{"compound": "reaction Al(iPr-amd)Cl* → Al(iPr-amd)* + Cl* on Al/Co-terminated CoAl(110)", "system": "iPr-amd: N,N'-diisopropylacetamidinate", "method": "harmonic transition-state theory on r2SCAN+rVV10//rev-vdW-DF2", "remark": "the same calculation in rev-vdW-DF2 missed its lab check on barriers; the program warned about an electronic state; the slab's lower magnetic state isn't used", "log10 of the rate constant of the forward reaction in s⁻¹ at 200 °C": 11.4, "log10 of the rate constant of the forward reaction in s⁻¹ at 300 °C": 11.6, "log10 of the rate constant of the forward reaction in s⁻¹ at 400 °C": 11.8, "log10 of the reverse reaction rate per site in s⁻¹ at unit coverages and 300 °C": 9.7}
{"compound": "the reaction CH3C* → CH2C* + H* on Si/Ti-terminated Ti5Si3(0001)", "method": "harmonic transition-state theory on optB88-vdW//rev-vdW-DF2", "remark": "the same calculation in rev-vdW-DF2 missed its lab check on barriers; the program warned about an electronic state; the barrier may be too low, as DFT didn't follow the whole path", "log10 of the rate constant of the forward reaction in s⁻¹ at 200 °C": 5.6, "log10 of the rate constant of the forward reaction in s⁻¹ at 300 °C": 7.0, "log10 of the rate constant of the forward reaction in s⁻¹ at 400 °C": 7.9, "log10 of the reverse reaction rate per site in s⁻¹ at unit coverages and 300 °C": 0.0}
{"compound": "reaction RuCp(CO)* → Ru(Cp)* + CO* on Ru(10-11)", "method": "harmonic transition-state theory on r2SCAN+rVV10//rev-vdW-DF2", "remark": "the same calculation in rev-vdW-DF2 missed its lab check on barriers", "log10 of the rate constant of the forward reaction in s⁻¹ at 200 °C": 7.3, "log10 of the rate constant of the forward reaction in s⁻¹ at 300 °C": 8.4, "log10 of the rate constant of the forward reaction in s⁻¹ at 400 °C": 9.1, "log10 of the reverse reaction rate per site in s⁻¹ at unit coverages and 300 °C": 7.5}
{"compound": "Pt–CO bond cleavage in adsorbed Pt(CO) to give adsorbed fragments on Si-terminated PtSi(011) (lattice constants b < a < c)", "method": "harmonic transition-state theory on rev-vdW-DF2", "remark": "this method missed its lab check on barriers", "log10 of the rate constant of the forward reaction in s⁻¹ at 200 °C": -3.3, "log10 of the rate constant of the forward reaction in s⁻¹ at 300 °C": -0.5, "log10 of the rate constant of the forward reaction in s⁻¹ at 400 °C": 1.4, "log10 of the reverse reaction rate per site in s⁻¹ at unit coverages and 300 °C": 11.7}
{"compound": "the reaction Al(C2H5)3* + TiCpCl3* → Al(C2H5)3Cl* + TiCpCl2* on Al-terminated γ-TiAl(110)", "method": "harmonic transition-state theory on rev-vdW-DF2", "remark": "this method missed its lab check on barriers; only an estimate, as no saddle converged", "log10 k_fwd (s⁻¹ per site, unit coverages) at 200 °C": 7.4, "log10 k_fwd (s⁻¹ per site, unit coverages) at 300 °C": 8.0, "log10 k_fwd (s⁻¹ per site, unit coverages) at 400 °C": 8.4, "log10 of the reverse reaction rate per site in s⁻¹ at unit coverages and 300 °C": 0.8}
{"compound": "the reaction MoO2Cl2* → MoO2Cl* + Cl* on Si-terminated tetragonal MoSi2(112) precovered with 8.1 Cl per nm²", "system": "1.24 nm² cell", "method": "harmonic transition-state theory on r2SCAN+rVV10//rev-vdW-DF2", "remark": "the same calculation in rev-vdW-DF2 missed its lab check on clean surfaces' barriers; the surface itself rearranges; the layer rearranges into a higher form than its reference, and a lower one may exist; it may split as it lands; the layer has a lower arrangement that the search missed; may include a further rebuilding of the surface; no saddle was found on the path; may be too fast, as any rise to the separated fragments isn't counted", "log10 of the rate constant of the forward reaction in s⁻¹ at 200 °C": 7.2, "log10 of the rate constant of the forward reaction in s⁻¹ at 300 °C": 8.4, "log10 of the rate constant of the forward reaction in s⁻¹ at 400 °C": 9.3}
{"compound": "SiH2Br2* → SiH2Br* + Br* on Mo(110)", "method": "harmonic transition-state theory on rev-vdW-DF2", "remark": "this method missed its lab check on barriers; it probably has a faster way to split; further bonds break past the saddle", "log10 of the rate constant of the forward reaction in s⁻¹ at 200 °C": 12.3, "log10 of the rate constant of the forward reaction in s⁻¹ at 300 °C": 12.4, "log10 of the rate constant of the forward reaction in s⁻¹ at 400 °C": 12.5, "log10 of the reverse reaction rate per site in s⁻¹ at unit coverages and 300 °C": 2.9, "log10 of the reaction probability per incident gas molecule at 300 °C": 0.0}
{"compound": "ScCp2Cl* + AlI3* → ScCp2* + AlClI3* on the Al/Sc-terminated Al3Sc(111) surface", "method": "harmonic transition-state theory on RPBE//rev-vdW-DF2", "remark": "further bonds break past the saddle", "log10 k_fwd (s⁻¹ per site, unit coverages) at 200 °C": 1.8, "log10 k_fwd (s⁻¹ per site, unit coverages) at 300 °C": 3.7, "log10 k_fwd (s⁻¹ per site, unit coverages) at 400 °C": 5.0, "log10 of the reverse reaction rate per site in s⁻¹ at unit coverages and 300 °C": 12.9}
{"compound": "the reaction CCHCH2CHC* → CCHCHCHC* + H* on Ir(111)", "method": "harmonic transition-state theory on optB88-vdW//rev-vdW-DF2", "remark": "the same calculation in rev-vdW-DF2 missed its lab check on barriers", "log10 of the rate constant of the forward reaction in s⁻¹ at 200 °C": 2.7, "log10 of the rate constant of the forward reaction in s⁻¹ at 300 °C": 4.5, "log10 of the rate constant of the forward reaction in s⁻¹ at 400 °C": 5.8, "log10 of the reverse reaction rate per site in s⁻¹ at unit coverages and 300 °C": 3.0}
{"compound": "splitting of surface-bound CH3F into surface-bound CH3 and one fluorine adatom on the (001) face of beta-Mo2N terminated by molybdenum and nitrogen", "method": "harmonic transition-state theory on r2SCAN+rVV10//rev-vdW-DF2", "remark": "the same calculation in rev-vdW-DF2 missed its lab check on barriers", "log10 of the rate constant of the forward reaction in s⁻¹ at 200 °C": 5.4, "log10 of the rate constant of the forward reaction in s⁻¹ at 300 °C": 6.4, "log10 of the rate constant of the forward reaction in s⁻¹ at 400 °C": 7.2, "log10 of the reverse reaction rate per site in s⁻¹ at unit coverages and 300 °C": -11.7, "log10 of the reaction probability per incident gas molecule at 300 °C": -3.6}
{"compound": "elementary step CF3CCHC(CF3)O* + * → CF3CCHC(CF2)O* + F* on θ-CuAl2(001) with Al termination", "method": "harmonic transition-state theory on RPBE//rev-vdW-DF2", "remark": "the surface itself rearranges", "log10 of the rate constant of the forward reaction in s⁻¹ at 200 °C": 9.7, "log10 of the rate constant of the forward reaction in s⁻¹ at 300 °C": 10.3, "log10 of the rate constant of the forward reaction in s⁻¹ at 400 °C": 10.8}
{"compound": "the reaction Ti(C6H6)2* → Ti(cyclo[CCHCHCHCHCH])(C6H6)* + H* on Si-terminated C49-TiSi2(021) (axes a < c < b)", "method": "harmonic transition-state theory on rev-vdW-DF2", "remark": "this method missed its lab check on barriers", "log10 of the rate constant of the forward reaction in s⁻¹ at 200 °C": 8.1, "log10 of the rate constant of the forward reaction in s⁻¹ at 300 °C": 8.7, "log10 of the rate constant of the forward reaction in s⁻¹ at 400 °C": 9.2, "log10 of the reverse reaction rate per site in s⁻¹ at unit coverages and 300 °C": -3.7, "log10 of the reaction probability per incident gas molecule at 300 °C": -1.1}
{"compound": "the reaction CH2CCH2* → CH2CCH* + H* on Cu(111)", "method": "harmonic transition-state theory on optB88-vdW//rev-vdW-DF2", "remark": "the same calculation in rev-vdW-DF2 missed its lab check on barriers", "log10 of the rate constant of the forward reaction in s⁻¹ at 200 °C": 2.2, "log10 of the rate constant of the forward reaction in s⁻¹ at 300 °C": 4.2, "log10 of the rate constant of the forward reaction in s⁻¹ at 400 °C": 5.6, "log10 of the reverse reaction rate per site in s⁻¹ at unit coverages and 300 °C": 4.9, "log10 of the reaction probability per incident gas molecule at 300 °C": -8.0}
{"compound": "chlorine abstraction from adsorbed Al(CH3CH(CH2)CH3)3Cl by the aluminum/rhodium-terminated (110) face of RhAl to leave Al(CH3CH(CH2)CH3)3 and Cl on the surface", "method": "harmonic transition-state theory on r2SCAN+rVV10//rev-vdW-DF2", "remark": "the same calculation in rev-vdW-DF2 missed its lab check on barriers; the barrier may be too low, as DFT didn't follow the whole path", "log10 of the rate constant of the forward reaction in s⁻¹ at 200 °C": 8.0, "log10 of the rate constant of the forward reaction in s⁻¹ at 300 °C": 8.9, "log10 of the rate constant of the forward reaction in s⁻¹ at 400 °C": 9.6, "log10 of the reverse reaction rate per site in s⁻¹ at unit coverages and 300 °C": 4.8}
{"compound": "scission of SiClI2* into SiClI* and I* on the (011) face of IrSi terminated by Si (axes b < a < c)", "method": "harmonic transition-state theory on optB88-vdW//rev-vdW-DF2", "remark": "the same calculation in rev-vdW-DF2 missed its lab check on barriers", "log10 of the rate constant of the forward reaction in s⁻¹ at 200 °C": 12.4, "log10 of the rate constant of the forward reaction in s⁻¹ at 300 °C": 12.4, "log10 of the rate constant of the forward reaction in s⁻¹ at 400 °C": 12.5, "log10 of the reverse reaction rate per site in s⁻¹ at unit coverages and 300 °C": 6.4}
{"compound": "the reaction SiHN(C(CH3)(NCH(CH3)2))(CH(CH3)2)* → SiN(C(CH3)(NCH(CH3)2))(CH(CH3)2)* + H* on Co/Si-terminated CoSi(100)", "method": "harmonic transition-state theory on r2SCAN+rVV10//rev-vdW-DF2", "remark": "the same calculation in rev-vdW-DF2 missed its lab check on barriers; the slab's lower magnetic state isn't used", "log10 of the rate constant of the forward reaction in s⁻¹ at 200 °C": 9.2, "log10 of the rate constant of the forward reaction in s⁻¹ at 300 °C": 9.9, "log10 of the rate constant of the forward reaction in s⁻¹ at 400 °C": 10.4, "log10 of the reverse reaction rate per site in s⁻¹ at unit coverages and 300 °C": 11.1}
{"compound": "dissociation of Al(CH3CH(CH2)CH3)F* into Al(CH3CH(CH2)CH3)* and F* on Al/Ni-terminated NiAl(110)", "method": "harmonic transition-state theory on RPBE//rev-vdW-DF2", "log10 of the rate constant of the forward reaction in s⁻¹ at 200 °C": 6.5, "log10 of the rate constant of the forward reaction in s⁻¹ at 300 °C": 7.6, "log10 of the rate constant of the forward reaction in s⁻¹ at 400 °C": 8.4, "log10 of the reverse reaction rate per site in s⁻¹ at unit coverages and 300 °C": 12.5}
{"compound": "reaction Ti(N(CH3)2)2(NH)Cl2* → Ti(N(CH3)2)2Cl2* + NH* on N/Ti-terminated TiN(100)", "method": "harmonic transition-state theory on rev-vdW-DF2", "remark": "this method missed its lab check on barriers", "log10 of the rate constant of the forward reaction in s⁻¹ at 200 °C": -9.9, "log10 of the rate constant of the forward reaction in s⁻¹ at 300 °C": -5.9, "log10 of the rate constant of the forward reaction in s⁻¹ at 400 °C": -3.1, "log10 of the reverse reaction rate per site in s⁻¹ at unit coverages and 300 °C": 2.6}
{"compound": "surface reaction Co(CH3CH(CH2)NC(CH3)NCH(CH3)CH3)_ads → Co_ads + CH3CH(CH2)NC(CH3)NCH(CH3)CH3_ads on Co(0001)", "method": "harmonic transition-state theory on RPBE//rev-vdW-DF2", "log10 of the rate constant of the forward reaction in s⁻¹ at 200 °C": -2.9, "log10 of the rate constant of the forward reaction in s⁻¹ at 300 °C": -0.3, "log10 of the rate constant of the forward reaction in s⁻¹ at 400 °C": 1.6, "log10 of the reverse reaction rate per site in s⁻¹ at unit coverages and 300 °C": 2.9}
{"compound": "the reaction CH3CH* → CH3* + CH* on Si-terminated MnP-type RhSi(011) (axes b < a < c)", "method": "harmonic transition-state theory on RPBE//rev-vdW-DF2", "log10 of the rate constant of the forward reaction in s⁻¹ at 200 °C": -8.0, "log10 of the rate constant of the forward reaction in s⁻¹ at 300 °C": -4.3, "log10 of the rate constant of the forward reaction in s⁻¹ at 400 °C": -1.7, "log10 of the reverse reaction rate per site in s⁻¹ at unit coverages and 300 °C": -3.3}
{"compound": "CH3CHCH2(a) → CH3CCH2(a) + H(a) on the Al-terminated (100) face of RuAl", "method": "harmonic transition-state theory on r2SCAN+rVV10//rev-vdW-DF2", "remark": "the same calculation in rev-vdW-DF2 missed its lab check on barriers", "log10 of the rate constant of the forward reaction in s⁻¹ at 200 °C": 4.4, "log10 of the rate constant of the forward reaction in s⁻¹ at 300 °C": 5.8, "log10 of the rate constant of the forward reaction in s⁻¹ at 400 °C": 6.8, "log10 of the reverse reaction rate per site in s⁻¹ at unit coverages and 300 °C": 8.7, "log10 of the reaction probability per incident gas molecule at 300 °C": -5.3}
{"compound": "CF2* → CF* + F* on Rh(211)", "method": "harmonic transition-state theory on rev-vdW-DF2", "remark": "this method missed its lab check on barriers", "log10 of the rate constant of the forward reaction in s⁻¹ at 200 °C": 6.4, "log10 of the rate constant of the forward reaction in s⁻¹ at 300 °C": 7.5, "log10 of the rate constant of the forward reaction in s⁻¹ at 400 °C": 8.3, "log10 of the reverse reaction rate per site in s⁻¹ at unit coverages and 300 °C": -0.1}
{"compound": "acac loss from adsorbed SiCl2OC(CH3)(CHC(CH3)(O)), giving acac* + SiCl2*, on Ni/Si-terminated NiSi(111)", "system": "acac: acetylacetonate", "method": "harmonic transition-state theory on r2SCAN+rVV10//rev-vdW-DF2", "remark": "the same calculation in rev-vdW-DF2 missed its lab check on barriers; the surface itself rearranges", "log10 of the rate constant of the forward reaction in s⁻¹ at 200 °C": 1.4, "log10 of the rate constant of the forward reaction in s⁻¹ at 300 °C": 3.6, "log10 of the rate constant of the forward reaction in s⁻¹ at 400 °C": 5.2}
{"compound": "Al(CH3)2Cl* + IrCl(CO)3* → Al(CH3)2Cl2* + Ir(CO)3* on IrAl(110) (Al/Ir termination)", "method": "harmonic transition-state theory on rev-vdW-DF2", "remark": "this method missed its lab check on barriers; only an estimate, as no saddle converged; further bonds break past the saddle", "log10 k_fwd (s⁻¹ per site, unit coverages) at 200 °C": -2.3, "log10 k_fwd (s⁻¹ per site, unit coverages) at 300 °C": 0.3, "log10 k_fwd (s⁻¹ per site, unit coverages) at 400 °C": 2.1, "log10 of the reverse reaction rate per site in s⁻¹ at unit coverages and 300 °C": 0.1}